## CuZnS2 (copper zinc sulfide) (#26)
DFT-PBE results
theoretical bandgap: 0.00 eV

## Cd3SnS4 (cadmium tin sulfide) (#65)
LAK results
remark: doubtful: the average over energy may be far from the value at the Fermi level itself, and can even change the other way
DOS within ~0.4 eV of EF: 0.072 states/eV per atom

## WVO4 (Cmmm), (010) surface, 3.4 Å film
DFT-PBE results
DOS within ~0.2 eV of EF: 0.707 states/eV per atom
spin polarization near the Fermi level: 64.35 %
maximum local spin moment: 1.634 μ_B

## Mg4Pb2I11Br (#6)
TPSS results
remark: doubtful
electron effective mass: 0.83 mₑ